Computed values

B3-type AlN with Lu at 25% cation-site occupancy, stress-free, one quasi-random Al36Lu12N48 cell by DFT (LDA) (remark: not checked against measurements) => a-axis lattice constant 4.513 angstrom
beta-Si<sub>3</sub>N<sub>4</sub>, Rh substituting for Si (Rh<sub>Si</sub>), net spin 0 μB at charge +1 and 1 μB at charge 0 by DFT-r2SCAN (remark: such values missed their lab check) => E<sub>rel</sub> (q = +1, from the q = 0 geometry) 0.58 eV, S<sub>HR</sub> in charge state +1, from the geometry of charge state 0 11, ħΩ (charge +1, +1/0 configuration coordinate) 39 meV, E<sub>rel</sub> (q = 0, from the q = +1 geometry) 0.64 eV, S<sub>HR</sub> in charge state 0, from the geometry of charge state +1 12, ħΩ (charge 0, +1/0 configuration coordinate) 42 meV